Calculated properties

- Ca3W2N6 (I4/mmm): r²SCAN calculated VBM–CBM gap 0.00 eV
- YSc3O6 (Pmn21): DSH calculated VBM–CBM gap 5.19 eV
- BaMg2FeH8 (P-3m1): PBEsol+DMFT calculated VBM–CBM gap 1.52 eV
- Pd₃Al (P4/mbm, No. 127): WC calculated VBM–CBM gap 0.00 eV